At the HSE06+D3(BJ) level, Ga6S6Te2Se in C2/m (remark: doubtful: it includes the strain energy of another functional's geometry) shows an energy of mixing from Ga2S2Te and Ga2S2Se in the R-3m structure of 13.87 meV/atom.